Calculated properties

crystal, space group, system, theory, remark, result
orthorhombic Lu2BaTe4, Pnma, -, r2SCAN+rVV10, -, volumetric mass density 6.98 g/cm³; decomposition energy (negative if stable) -43 meV/atom; cohesive energy 4.81 eV/atom
MnGaGe, P4/nmm, -, r2SCAN, -, shear modulus G 44 GPa; Young's modulus of elasticity 110 GPa
tetragonal Al17Zn6AgO32, P-4m2, -, r2SCAN, -, shear modulus G 99 GPa; Young's modulus of elasticity 255 GPa
hexagonal W4TiMnSe12, P-6, -, r2SCAN, the magnetic order is undecided, net spin moment 0.06 μ_B/atom
monoclinic Co2FeGe2As4 (011), P2_1/c, spin-restricted, r2SCAN, -, surface energy σ 1.24 J/m²
trigonal Ta6CN2 (20-21), P-31m, -, r2SCAN, -, electron work function 3.55 eV
trigonal tin(IV) selenite (0001), P-3, -, r2SCAN+rVV10, -, surface energy σ 0.14 J/m²
triclinic Ge5Nb12SiTe24, P-1, -, r2SCAN+rVV10, -, volumetric mass density 6.82 g/cm³; decomposition energy (negative if stable) 3 meV/atom; cohesive energy 4.51 eV/atom